DFT results

## LiInS2 (R3m)
DFT-r2SCAN results
ΔHf: -1.06 eV per atom

## Tl2FBr (R-3m)
MS2 results
remark: doubtful: it includes the strain energy of another functional's geometry
ΔHf: -1.12 eV per atom

## Pd5Ta (Cmmm)
DFT-HSE06 results
ΔHf: -0.53 eV per atom

## Ga2Rh3Ba (P6/mmm)
DFT (LDA) results
remark: doubtful: it includes the strain energy of another functional's geometry
ΔHf: -0.61 eV per atom

## CSi5 (I-4m2)
DFT-r2SCAN results
ΔHf: 0.23 eV per atom

## AlCuTi2 (Pmmm)
r2SCAN+SOC results
ΔHf: -0.25 eV per atom

## MoNbTaSi6 (P2)
DFT-PBEsol results
ΔHf: -0.60 eV per atom

## Sn3YSb4 (Pm-3m)
r2SCAN+rVV10 results
remark: doubtful: it includes the strain energy of another functional's geometry
ΔHf: -0.27 eV per atom

## Ga2V5ZrN2 (Amm2)
WC results
remark: doubtful: it includes the strain energy of another functional's geometry
ΔHf: -0.88 eV per atom

## Zn6Au2CuNb3 (Cmmm)
BEEF-vdW results
ΔHf: -0.11 eV per atom

## Pt5MgP (P4/mmm)
PET-OMat-S (machine-learned potential) results
ΔHf: -0.59 eV per atom

## Ga8As5Sb3 (R3m)
DFT-r2SCAN results
ΔHf: -0.34 eV per atom

## In3AsN2 (Cmc21)
DFT-r2SCAN results
ΔHf: -0.11 eV per atom

## Au3AgTa6 (Amm2)
SCAN+rVV10 results
remark: doubtful: it includes the strain energy of another functional's geometry
ΔHf: -0.16 eV per atom

## ZrLuY (P3m1)
DFT-PBEsol results
ΔHf: 0.08 eV per atom

## HgMgSe2 (P3m1)
WC results
ΔHf: -0.76 eV per atom

## InCoIrSc (F-43m)
DFT-r2SCAN results
ΔHf: -0.47 eV per atom

## MoTaAlC (P63mc)
BEEF-vdW results
ΔHf: -0.36 eV per atom

## Zn4Sb2IBr (I-4)
PET-OMAD-S (machine-learned potential) results
ΔHf: -0.25 eV per atom

## TaCa2O3 (C2/m)
DFT-HSE06 results
ΔHf: -2.27 eV per atom

## CuTa (Pnma)
DFT (LDA) results
remark: doubtful: it includes the strain energy of another functional's geometry
ΔHf: 0.22 eV per atom

## Cs3FrBr4Cl4 (Amm2)
DFT-r2SCAN results
ΔHf: -1.59 eV per atom

## Al2CuPt (P-6m2)
r2SCAN+rVV10 results
ΔHf: -0.44 eV per atom

## Mo2TiC3 (I4/mmm)
DFT-r2SCAN results
ΔHf: -0.34 eV per atom

## Al3CuMo4 (P3m1)
r2SCAN+SOC results
ΔHf: 0.13 eV per atom

## PtTiS2Se2 (P3m1)
MS2 results
remark: doubtful: it includes the strain energy of another functional's geometry
ΔHf: -0.81 eV per atom

## Pd2CaSb (R-3m)
PET-OMAD-S (machine-learned potential) results
ΔHf: -0.75 eV per atom

## Ru2TiY (P4/mmm)
SCAN+rVV10 results
ΔHf: -0.58 eV per atom

## BaLaZn4 (P6/mmm)
r2SCAN+D4 results
remark: doubtful: it includes the strain energy of another functional's geometry
ΔHf: -0.30 eV per atom

## MoIn4 (Im-3m)
DFT-r2SCAN results
ΔHf: -0.06 eV per atom

## Hg4SeTe3 (Amm2)
DFT-r2SCAN results
ΔHf: -0.20 eV per atom

## HgMgSi2Sb4 (I-4)
PET-MAD-S 1.6 (machine-learned potential) results
ΔHf: 0.01 eV per atom